Calculated properties

1. tetragonal ZrV4Mo3 (No. 123): SCAN density of states within about 0.2 eV of the Fermi level 1.153 states/eV per atom
2. rhombohedral LaRhSi2 (No. 166): PBEsol+SOC density of states within about 0.2 eV of the Fermi level 0.425 states/eV per atom, mean Fermi velocity 4.276 10⁵ m/s
3. C15 NbCo2 (Fd-3m), +1% uniaxial strain along [111]: r2SCAN density of states within about 0.2 eV of the Fermi level 1.485 states/eV per atom, energy relative to the unstrained cell 1.423 meV/atom, uniaxial stress, positive in tension 3.512 GPa
4. tetragonal Zn3In (No. 139), on the lattice of Pd3In: HSEsol+SOC density of states within about 0.2 eV of the Fermi level 0.245 states/eV per atom
5. tetragonal BaZrPt (No. 129): HISS+SOC density of states within about 0.2 eV of the Fermi level 0.853 states/eV per atom
6. MoTa2W3 (P-3m1): SCAN+rVV10 density of states within about 0.2 eV of the Fermi level 0.421 states/eV per atom
7. rhombohedral Sr2RuGa (No. 160), at 4.5 GPa: OFR2 density of states within about 0.2 eV of the Fermi level 0.847 states/eV per atom, mean Fermi velocity 3.063 10⁵ m/s
8. hexagonal VIrCo (No. 194), +0.75% biaxial strain in the (0001) plane: PBEsol density of states within about 0.2 eV of the Fermi level 0.707 states/eV per atom, energy relative to the unstrained cell 2.826 meV/atom, mean in-plane stress, positive in tension 4.886 GPa
9. LuScZnIn (I4/mmm), +3% biaxial strain in the (110) plane: optB88-vdW density of states within about 0.2 eV of the Fermi level 0.797 states/eV per atom
10. Sc2GeTe (P63/mmc), +3.6% uniaxial strain along [11-20], other dimensions held: HSE06 density of states within about 0.2 eV of the Fermi level 0.107 states/eV per atom, energy relative to the unstrained cell 11.19 meV/atom, uniaxial stress, positive in tension 4.190 GPa
11. tetragonal ordered W0.5Mo0.5Pt2 (No. 123), +2.4% uniaxial strain along [001], other dimensions held: OFR2 density of states within about 0.2 eV of the Fermi level 0.681 states/eV per atom, energy relative to the unstrained cell 10.98 meV/atom, uniaxial stress, positive in tension 9.591 GPa
12. tetragonal La5ScIn2N2 (No. 139): LDA density of states within about 0.2 eV of the Fermi level 0.575 states/eV per atom
13. orthorhombic Pd3Cu5 (No. 65), +2.4% uniaxial strain along [001]: HSE06 (remark: doubtful: it relaxed to a cell whose proportions differ from the given one's by over 8%) density of states within about 0.2 eV of the Fermi level 0.227 states/eV per atom, energy relative to the unstrained cell -1.802 meV/atom, uniaxial stress, positive in tension -1.222 GPa
14. Cd2SnSiAs4 (I-42m), +1.2% uniaxial strain along [100]: r²SCAN+SOC density of states within about 0.2 eV of the Fermi level 0.048 states/eV per atom
15. tetragonal Co4Si (No. 87): BEEF-vdW density of states within about 0.2 eV of the Fermi level 1.309 states/eV per atom, spin polarisation near the Fermi level -61.92 %, largest spin moment on one atom 1.245 μB
16. tetragonal CaSc2Ni3 (No. 123): HSE12s density of states within about 0.2 eV of the Fermi level 0.551 states/eV per atom
17. hexagonal LaAgCuAl3 (No. 187): HSE06 density of states within about 0.2 eV of the Fermi level 0.242 states/eV per atom
18. tetragonal Cs2LiCdF6 (No. 139): PBEsol (remark: doubtful: the average over energy may be far from the value at the Fermi level itself, and can even change the other way) density of states within about 0.2 eV of the Fermi level 0.846 states/eV per atom
19. hexagonal TaTiGe (No. 189): r2SCAN (remark: doubtful: the average over energy may be far from the value at the Fermi level itself, and can even change the other way) density of states within about 0.2 eV of the Fermi level 0.706 states/eV per atom
20. LaZnGa2 (P4/mmm): HSE06 density of states within about 0.2 eV of the Fermi level 0.327 states/eV per atom, mean Fermi velocity 7.568 10⁵ m/s, shear modulus (Hill average) 42.47 GPa, Young's modulus (Hill average) 103.1 GPa, elastic constant C11 107.9 GPa, elastic constant C12 30.08 GPa
21. orthorhombic VBiTe (No. 31): PBEsol (remark: not the ground state) density of states within about 0.2 eV of the Fermi level 0.598 states/eV per atom, spin polarisation near the Fermi level -52.20 %, shear modulus (Hill average) 36.52 GPa, Young's modulus (Hill average) 93.90 GPa, largest spin moment on one atom 1.798 μB, Poisson's ratio (Hill average) 0.286
22. tetragonal SrNb2Si2C (No. 123): LAK density of states within about 0.2 eV of the Fermi level 0.402 states/eV per atom
23. tetragonal Cu2VS4 (No. 111), +2.4% biaxial strain in the (001) plane: PBEsol density of states within about 0.2 eV of the Fermi level 0.761 states/eV per atom
24. Cu3Au-type TiIr3, at 2 GPa: r2SCAN density of states within about 0.2 eV of the Fermi level 0.650 states/eV per atom, mean Fermi velocity 4.924 10⁵ m/s